Computed values

formula	symmetry	case	method	remark	result
alpha-quartz SiO2	P3221	Ge on Si's site next to Sn on Si's site, charge -1, spin 1/2, about C1 symmetry, nucleus: O with 1 Si at 1.61 Å and 1 Ge at 1.75 Å, 3.33 Å from the atom with the most spin	HSE	a lower, rearranged state exists	isotropic ¹⁷O hyperfine coupling a -35.2 MHz; axial ¹⁷O hyperfine coupling b (A∥ = a + 2b) -1.89 MHz; quadrupole coupling eQVzz/h of ¹⁷O -6.42 MHz; field-gradient asymmetry η 0.32; net spin on the atom (in its Voronoi cell) 0.035 electrons; net s spin on the atom (in its PAW sphere) 0.004 electrons
the reaction 2 Zr(N(CH3)2)4(g) + 3 Al(CH3)3(g) → Zr2Al3(s) + 8 CH3NCH2(g) + 4 H2(g) + 9 CH3(g)	-	-	r²SCAN+rVV10//rev-vdW-DF2	this method missed its lab check, putting depositions too far uphill	electronic reaction energy 26.07 eV; reaction free energy with each gas at 1 bar (200 °C) 13.72 eV; reaction free energy with each gas at 1 bar (300 °C) 11.57 eV; reaction free energy with each gas at 1 bar (400 °C) 9.43 eV
SOCl2 adsorbed on bare monoclinic HfO2(-111)	-	coverage 0.76 per nm², intact	r²SCAN+rVV10	partly dissociated, with a bond stretched by over 18%; at best metastable, as a reacted form is lower in r2SCAN+rVV10	shortest bond from adsorbate Cl to surface Hf 2.57 Å; shortest bond from adsorbate O to surface Hf 2.36 Å; shortest bond from adsorbate S to surface O 1.57 Å; largest change in S-Cl bond length on adsorption 0.490 Å; largest change in S-O bond length on adsorption 0.029 Å
non-crystalline In–Ga–Zn oxide with [In]:[Ga]:[Zn] = 1:1:4	-	O atom (bonded to 1 In and 3 Zn; 3.42 Å from the defect) at interstitial H (charge -1; as a hydroxyl; nearest metals Zn at 2.5 Å, Zn at 2.5 Å, Zn at 2.5 Å, Zn at 2.8 Å and Ga at 3.2 Å)	r²SCAN	such values missed their lab check; a learned potential made the glass; it may ionize in a larger cell; metals trap two of the electrons, and in HSE06 such forms are almost never as stable as charge +1	quadrupole coupling C_Q of ¹⁷O -2.03 MHz; field-gradient asymmetry η 0.72
hydroxylated α-Al2O3 (0001) facet with bridge-bonded OH at a surface concentration of 15.3/nm²	-	C atom (in a molecule with no bond to the surface; bonded to H, C and 2 Co) of intact adsorbed dicobalt hexacarbonyl tert-butylacetylene, θ = 0.73 nm⁻²	HSE06 ΔSCF on r²SCAN+rVV10 geometries	not checked against measurements	core-level C 1s binding-energy shift (relative to C bonded to H, C and 2 Co in gaseous CCTBA) -1.17 eV
conversion of adsorbed NH3 to adsorbed NH2 plus adsorbed hydrogen on Ir(211) covered beforehand by 1.6 hfac per nm²	-	1.82 nm² cell, hfac: hexafluoroacetylacetonate	rev-vdW-DF2	this method missed its lab check on clean surfaces' barriers; the clean surface's cell may differ in width	energy of the transition state less that on the clean surface, both relative to the gas -0.11 eV
InAs (F-43m) with Mn on 3.12% of the In sites (5.6×10²⁰ cm⁻³)	-	periodic array of neutral dopants, at the undoped r2SCAN+rVV10 lattice, no spin-orbit coupling	LAK on r²SCAN geometries	not checked against measurements	shift of the valence band edge on doping (aligned at the host's cores) 0.064 eV; spectral weight kept by the valence band edge 87 %; share of the valence band edge on Mn 6.7 %; spin splitting of the valence band edge (minority minus majority) -0.247 eV; shift of the conduction band edge on doping (aligned at the host's cores) 0.082 eV; spectral weight kept by the conduction band edge 98 %
gaseous GaOCl	-	name: chlorooxogallium	G0W0@ωB97X-D3(BJ)//ωB97X-D3(BJ)	-	binding energy of occupied level 1 (counted from the highest, with levels of like energy grouped) 10.6 eV